According to optB88-vdW, Sb substituting for Ge (site 2 of 2) in Si4CGe3 [Amm2] (1 in 12) (remark: doubtful: it includes the strain energy of another functional's geometry) has a substitution energy E_sub of 0.83 eV.
At the GGA-PBEsol level, a sulfur-on-chlorine substitution (SCl) in rhombohedral Na2HCl [R-3m, No. 166] (under -0.8% of biaxial strain in the (0001) plane ({111} on the underlying cubic axes), 1 in 7) shows a substitution energy E_sub of 3.41 eV.
According to AM05, a phosphorus-on-carbon substitution (PC) (site 6 of 6) in monoclinic MoSi5C6 [Cm, No. 8] (1 in 18) (remark: doubtful: it includes the strain energy of another functional's geometry) has a substitution energy E_sub of -0.58 eV.
According to SevenNet-l3i5 (machine-learned potential), an indium-on-germanium substitution (InGe) in orthorhombic ordered Ge0.125Si0.875 [Amm2, No. 38] (1 in 4) has a substitution energy E_sub of 0.96 eV.
According to optB88-vdW, an antimony-on-germanium substitution (SbGe) (next to 3 Ge and 1 Si) in orthorhombic ordered Si0.5Ge0.5 [Imm2, No. 44] (under -1% of biaxial strain in the (001) plane ({10-10} on the underlying hexagonal axes), 1 in 16) (remark: doubtful: it includes the strain energy of another functional's geometry) has a substitution energy E_sub of 0.94 eV.
At the AM05 level, a barium-on-potassium substitution (BaK) in rhombohedral KLiTaNbO6 [R3, No. 146] (1 in 4) (remark: doubtful: it includes the strain energy of another functional's geometry) shows a substitution energy E_sub of -1.98 eV.
According to SevenNet-l3i5 (machine-learned potential), a chlorine-on-carbon substitution (ClC) in hexagonal NbCrAlC [P63mc, No. 186] (1 in 8) has a substitution energy E_sub of 1.47 eV.
At the PET-OMat-S (machine-learned potential) level, an antimony-on-niobium substitution (SbNb) in rhombohedral NbWS4 [R3m, No. 160] (1 in 4) (remark: doubtful: it includes the strain energy of another functional's geometry) shows a substitution energy E_sub of 4.83 eV.
At the r²SCAN level, a vanadium-on-titanium substitution in Ti2CSn MAX phase (under +1.6% of biaxial strain in the (0001) plane (on the ordered crystal's own axes), 1 in 16) (remark: doubtful) shows a substitution energy E_sub of 0.98 eV.
At the rSCAN level, a nitrogen-on-phosphorus substitution (NP) (site 3 of 3) in monoclinic ordered InP0.75As0.25 [Pm, No. 6] (1 in 12) (remark: doubtful: it includes the strain energy of another functional's geometry) shows a substitution energy E_sub of 1.31 eV.
At the r²SCAN level, a tin-on-germanium substitution (SnGe) (site 2 of 3) in orthorhombic ordered WGe0.75Si1.25 [Amm2, No. 38] (1 in 6) shows a substitution energy E_sub of 1.18 eV.
According to GGA-PBEsol, Cd substituting for Al in Sc2AlN3 [P-3m1] (1 in 4) has a substitution energy E_sub of 5.31 eV.